crystal  method  remark  activation energy including any defect formation (along [310]) [eV]  activation energy including any defect formation (along [-130]) [eV]  activation energy in the easiest direction minus the bulk's [eV]  activation energy in the easiest direction minus the bulk's, plus the segregation energy [eV]
boundary diffusion of Mg along the Σ5 (001) TGB in face-centered cubic Cu  r2SCAN  this method missed its lab check; may depend on the cell's width  0.84  1.07  -0.95  -1.42